ordered K0.25Na1.75BaMgP2O8 (space group P1), sodium self-interstitial | r²SCAN | V(host + one Na atom) − V(host) 36.8 Å³